Simulation summary

We ran PBE on the WCrGe₂Si₂(010) surface (Amm2) (4.6 Å film) (remark: doubtful) and found that its work function Φ is 4.48 eV.

We ran r2SCAN on the neutral point defect V_Sr in ordered Ca₀.₇₅Sr₀.₂₅ (Pm3̄m) (32-atom cell, Sr-rich) and found that its defect formation enthalpy ΔHf is 1.39 eV.

We ran PBEsol on the Al₃P₂As(112̄0) surface (P3m1) (7.8 Å film) and found that its E_vac − E_CBM is 4.44 eV.

When the neutral point defect Hᵢ in zirconium tantalum niobium nitride (ZrTaNb₂N₄) (P6̄m2) (32-atom cell) is calculated with r2SCAN, the electronic DOS in a window of about ±0.4 eV centered on the Fermi energy is 0.240 states/eV per atom.

When the CsTlClI(110) surface (P4mm) (17.1 Å film) is calculated with LDA (remark: doubtful: it includes the strain energy of another functional's geometry), the surface energy σ is 0.13 J m⁻².

We ran PBE+D3(BJ) on the point defect P_S (next to 3 Ti) in titanium tin sulfide (TiSnS₄) (P3̄m1) (under -0.8% of biaxial strain in the (0001) plane, 1 in 16) and found that its ΔE_sub is 2.13 eV.

We ran HSE03 on the GeSc₂Se₂Te₂(100) surface (Imm2) (5.7 Å film) and found that its E_vac − E_VBM is 4.96 eV.

When Pb substituting for Ga in GaAl3O6 (R3) (1 in 4) is calculated with PBEsol, the cell length a is 4.901 angstrom, the cell length c is 13.19 angstrom, the average distance from the dopant site to its 6 nearest neighbors is 2.268 angstrom and the volumetric strain based on volume per atom is 3.426 %.